## sapphire (Al₂O₃), nearest-neighbor Mg_Al–C_Al pair, charge +2, spin 1, about C1 symmetry, nucleus: O with 2 Al at 1.85 to 1.90 Å and 1 Mg at 1.97 Å, with the most spin
HSE06 results
atomic p spin population ρp (PAW sphere): 0.662 electrons

## polar orthorhombic HfO₂ in Pca2₁, #29, In_Hf center, charge +1, spin 1, about C1 symmetry, nucleus: O with 2 Hf at 2.03 to 2.14 Å, 1 O at 2.34 Å and 1 In at 2.44 Å, 2.97 Å from the atom with the most spin
HSE06 results
remark: a lower, rearranged state exists; the electron may be partly the host's own
atomic p spin population ρp (PAW sphere): 0.447 electrons

## w-AlN, nearest-neighbor Zn_Al–Ge_Al pair, charge -1, spin 1/2, about C1 symmetry, nucleus: N with 3 Al at 1.87 to 1.89 Å and 1 Ge at 2.00 Å, 2.0 Å from the atom with the most spin
HSE06 results
remark: this charge is never the stable one
atomic p spin population ρp (PAW sphere): 0.070 electrons

## m-ZrO₂, nearest-neighbor Si_Zr–Al_Zr pair, charge 0, spin 1/2, about C1 symmetry, nucleus: O with 1 Si at 1.64 Å, 1 Al at 2.00 Å and 1 Zr at 2.23 Å, 4.25 Å from the atom with the most spin
HSE06 results
remark: a lower, rearranged state exists
atomic p spin population ρp (PAW sphere): 0.019 electrons

## hexagonal La₂O₃, nearest-neighbor Si_La–Ge_La pair, charge -1, spin 1/2, about C1 symmetry, nucleus: O with 1 Ge at 1.95 Å and 3 La at 2.40 to 2.43 Å, 1.95 Å from the atom with the most spin
HSE06 results
remark: this charge is never the stable one
atomic p spin population ρp (PAW sphere): 0.032 electrons

## Hf1 O4 Zr1 in Pc, #7, nearest-neighbor Y_Hf–Sc_Hf pair, polar orthorhombic phase, Hf and Zr in alternate (001) planes, charge -1, spin 1/2, about C1 symmetry, nucleus: O with 2 Hf at 2.05 to 2.13 Å and 1 Zr at 2.17 Å, 4.96 Å from the atom with the most spin
HSE06 results
remark: this charge is never the stable one
atomic p spin population ρp (PAW sphere): 0.021 electrons

## h-BN in P6₃/mmc, #194, nearest-neighbor V_B–N_B pair, at the measured lattice, charge 0, spin 1/2, about Cs symmetry, nucleus: N with 2 B at 1.39 Å, with the most spin
HSE06 results
atomic p spin population ρp (PAW sphere): 0.356 electrons

## rutile GeO₂, nearest-neighbor Si_Ge–As_Ge pair, charge 0, spin 1/2, about C2v symmetry, nucleus: O with 1 Si at 1.78 Å, 1 Ge at 1.93 Å and 1 As at 1.95 Å, 1.95 Å from the atom with the most spin, mean of 2 alike
HSE06 results
remark: this charge is never the stable one
atomic p spin population ρp (PAW sphere): 0.083 electrons

## β-Ga₂O₃, nearest-neighbor V_O–In_Ga pair, charge +1, spin 1/2, on the Ga site with 4 O at a mean 1.84 Å and the O site with 3 Ga at a mean 1.91 Å, about Cs symmetry, nucleus: O with 3 Ga at 1.85 to 1.90 Å, 3.37 Å from the atom with the most spin, mean of 2 alike
HSE06 results
remark: this charge is never the stable one
atomic p spin population ρp (PAW sphere): 0.013 electrons

## α-quartz SiO₂ in P3₂21, #154, nearest-neighbor Oᵢ–Zr_Si pair, charge +1, spin 1/2, about C1 symmetry, nucleus: O with 1 O at 1.31 Å and 1 Zr at 2.32 Å, part of the defect and with the most spin
HSE06 results
atomic p spin population ρp (PAW sphere): 0.536 electrons